{"formula": "Ti substituting for Sc at the coincidence interface of Al3Sc(111) with N-terminated wurtzite AlN(000-1)", "case": "one solute atom per 1.16 nm², matched at 4:13 surface cells, rotated by 13.9°, AlN strained by 3.2% and 3.2%", "xc": "GGA-PBEsol", "remark": "not checked against measurements; an idealized interface, with no sites tried inside the AlN", "segregation energy from a substitutional site in bulk Al3Sc (negative if bound) (most stable site) [eV]": 0.03}